DFT results

When BaCaPt4Bi2Sb2 (Pm, #6) (1 + 1 superlattice) is calculated with PET-MAD-S 1.6 (machine-learned potential), the bulk modulus is 81 GPa.
When Hf3Zr3Ru4Ir2 (Pmma) (2 + 2 superlattice) is calculated with PBEsol, the density of states within about 0.4 eV of the Fermi level is 0.568 states/eV per atom, the shear modulus (Hill average) is 74.16 GPa, the Young's modulus (Hill average) is 198.8 GPa, the Poisson's ratio (Hill average) is 0.340, the longitudinal speed of sound in a polycrystal is 4.835 km/s and the transverse speed of sound in a polycrystal is 2.380 km/s.
We ran r²SCAN on VCoIrSi3 (R3m, #160) (2 + 2 superlattice) and found that its formation energy is -0.51 eV/atom.
When Ni3Sn (Pmmn, #59) is calculated with r²SCAN, the formation energy is -0.14 eV/atom. As measured, Ni3Sn (P63/mmc) has a formation enthalpy of -97.3 kJ/mol (298 K).
When LuScSe2 (P-6m2, #187) (2 + 2 superlattice) is calculated with SCAN (remark: doubtful: it includes the strain energy of another functional's geometry), the formation energy is -1.76 eV/atom.
We ran r2SCAN+D3(BJ)-ATM on Ta4VW (Pmmm, #47) (2 + 2 superlattice) and found that its volume is 16.8 Å³/atom.
We ran HSE06+D3(BJ) on an atomically thin sheet of Ni3GaTe2 (two layers, turned 180°, Te over Te) and found that its density of states within about 0.2 eV of the Fermi level is 0.404 states/eV per atom.
We ran SevenNet-0 (machine-learned potential) on Ti2GaO (P6_3/mmc, #194) and found that its elastic constant C44 is 52.51 GPa, its highest zone-centre vibration of the computed cell is 335.3 cm⁻¹, its Poisson's ratio (Hill average) is 0.345, its longitudinal speed of sound in a polycrystal is 5.760 km/s, its transverse speed of sound in a polycrystal is 2.801 km/s and its elastic Debye temperature is 397.7 K.